First-principles data

Compound & Space group & Method & Mean electron effective mass [m_e] \\
\hline
NaLaCdO$_{3}$ & Imm2 & r2SCAN meta-GGA & 0.39 \\
RaCd$_{2}$As$_{2}$ & P$\bar{3}$m1 & r2SCAN+rVV10 & 0.07 \\
SrMg$_{2}$Sb$_{2}$ & P$\bar{3}$m1 & r2SCAN meta-GGA & 0.33 \\
Rb$_{2}$AgSbCl$_{6}$ & I4/m & r2SCAN+rVV10 & 0.49 \\
NbOBr$_{2}$ & C2 & r2SCAN+rVV10 & 1.01 \\
Li$_{8}$As$_{2}$Te & Immm & r2SCAN meta-GGA & 0.38 \\
In$_{3}$AsSe$_{2}$Br$_{2}$ & Imm2 & r2SCAN+rVV10 & 0.22 \\
ThNI & P4/nmm & r2SCAN+rVV10 & 0.81 \\